Calculations on HfSe (I41md) with r2SCAN+rVV10 yield a magnetic moment per atom of 0.00 Bohr magnetons per atom.